Task: estimate the r2SCAN result for polar orthorhombic (Pca21) Hf0.5Zr0.5O2 with Sc on 12.5% of the cation sites and compensating vacancies on 3.12% of the O sites ((001) film at -2% biaxial strain, one quasi-random Hf14Zr14Sc4O62 cell, single domain, axis 1 the long one and 3 along the polarization as counted from fluorite) (remark: not checked against measurements; the polar phase is strongly distorted).
Answer: stiffness coefficient C11 352 GPa, stiffness coefficient C22 426 GPa, stiffness coefficient C33 428 GPa, stiffness coefficient C23 158 GPa, stiffness coefficient C13 95 GPa and stiffness coefficient C12 187 GPa

Q: What does ωB97M-V//ωB97X-D3(BJ) give for the gas-phase ion-pair formation e⁻ + SiH2=NH → SiHNH⁺ (rearranged) + H⁻ + e⁻ (parent molecule: silanimine) (remark: not checked against measurements)?
A: The thermochemical threshold E_th(0 K) is 8.42 eV.